Ag2 Cd1 Si1 Te4 in I-42m
functional: LDA
remark: doubtful: it includes the strain energy of another functional's geometry
formation energy: -0.07 eV/atom

K6Au4BrCl in I4/mmm
functional: PET-OMat-S (machine-learned potential)
formation energy: -0.83 eV/atom

Ga1 Pt1 Ti1 in P6_3/mmc
functional: optB86b-vdW
formation energy: -0.84 eV/atom

Ca1 O2 in Cmcm
functional: r²SCAN
formation energy: -2.09 eV/atom
lab value: Ca1 O2 (I4/mmm): formation enthalpy = -652.7 kJ/mol (298 K)

Au1 Zr2 in I4/mcm
functional: PET-OMat-S (machine-learned potential)
formation energy: -0.36 eV/atom

Rh1 Ru1 Zn1 Zr1 in Pmmm
functional: rev-vdW-DF2
formation energy: -0.55 eV/atom

Ga1 Ir1 Li1 Nb1 in F-43m
functional: PBEsol
formation energy: -0.60 eV/atom

As1 Bi1 Ga1 In1 in P3m1
functional: r²SCAN
formation energy: -0.19 eV/atom